{"compound": "a free-standing (-111) film of 6 cation layers cut from monoclinic (P21/c) ZrO2", "system": "bare, doped with 1 Ta for Zr and 1 N for O per 44 Å² cell, dopants in the second cation layer", "method": "one-shot HSE06 on r2SCAN+rVV10 orbitals and geometries", "remark": "not checked against measurements", "solution energy for uptake of monoclinic TaON and release of monoclinic ZrO2 [eV per Ta]": 0.310}